Calculated properties

- tetragonal BaAlSiF (P4/nmm, No. 129): DFT-PBEsol lowest optical phonon at the zone centre (negative if imaginary) 82.13 cm⁻¹
- orthorhombic TiRu3P2 (Pmc21, No. 26): PET-MAD-S 1.6 (machine-learned potential) lowest optical phonon at the zone centre (negative if imaginary) 87.30 cm⁻¹
- orthorhombic Ca2MgNi2 (Immm, No. 71): DFT-PBEsol lowest optical phonon at the zone centre (negative if imaginary) 131.5 cm⁻¹
- VNi2Ga (I4/mmm): DFT-PBEsol lowest optical phonon at the zone centre (negative if imaginary) 139.0 cm⁻¹
- hexagonal Sc3Ru3BP2 (P-62m, No. 189): DFT-PBEsol lowest optical phonon at the zone centre (negative if imaginary) 167.1 cm⁻¹
- SrCrNiP2 (I-4m2): MACE-MPA-0 (machine-learned potential) lowest optical phonon at the zone centre (negative if imaginary) 100.2 cm⁻¹
- rhombohedral CoPt2Ni2 (R3m, No. 160): EAM (force field) lowest optical phonon at the zone centre (negative if imaginary) 57.23 cm⁻¹
- trigonal Pt2Pd7 (P-31m, No. 162): EAM (force field) lowest optical phonon at the zone centre (negative if imaginary) 73.58 cm⁻¹